Q: What does DFT (PBEsol) give for a substitutional zinc impurity at the aluminum site (next to 6 Al, 4 Fe and 4 Ni) in Fe2NiAl3 in No. 123 (site fraction 1/12)?
A: The DOS within ~0.4 eV of EF is 0.808 states/eV per atom, the spin polarization P close to the Fermi level is -42.63 %, the total spin moment ms of the cell is 4.269 μB and the maximum site-projected spin moment is 0.697 μB.

Task: estimate the DFT (r2SCAN) result for a neutral mercury vacancy (site 4 of 4) in CdHg4As2I4 in No. 4 (44-atom host supercell, chemical potentials taken from the elemental phases) (remark: doubtful: it includes the strain energy of another functional's geometry).
Answer: energy of formation 2.4 eV

Q: What does DFT (PBEsol) give for Y2CuAs2 in No. 194?
A: The elastic tensor component C44 is 72.73 GPa, the Voigt-Reuss-Hill Poisson ratio ν_VRH is 0.242, the polycrystalline longitudinal elastic wave velocity vl is 5.258 km/s, the transverse wave speed cT in a polycrystalline solid is 3.065 km/s and the elastic Debye temperature θD is 371.1 K.

Task: estimate the PET-OMat-S (machine-learned potential) result for Zn substituting for Pt (site 3 of 5) in Mg3Pt12Bi in P4/mmm (1 in 24).
Answer: ΔE_sub -0.4 eV